Formula, Space group, Case, Functional, Result
Si2CGe, No. 122, -1.5% biaxial strain in the (100) plane, PET-OMat-S (machine-learned potential), strain-induced change in total energy 5.265 meV atom⁻¹; avg. in-plane stress (+ = tension) -3.775 GPa
SiS2-type BeI2, -, -0.8% uniaxial strain along [001], PBE+D3(BJ), strain-induced change in total energy 0.241 meV atom⁻¹; longitudinal stress in uniaxial tension (+) or compression (−) -0.239 GPa